Ga3AlAs2Sb2 (space group Pmm2) | r²SCAN+rVV10 | formation energy per atom -0.31 eV atom⁻¹